DFT results

compound  system  method  total spin-up minus spin-down population of the C atoms [electrons]  total spin-up minus spin-down population of the O atoms [electrons]  total spin-up minus spin-down population of the Si atoms [electrons]
alpha-quartz silica  C replacing Si next to C replacing Si, +1 charge state, S = 1/2, symmetry close to C1  DD-PBE0 on HSE06 geometries  0.00  1.00  0.00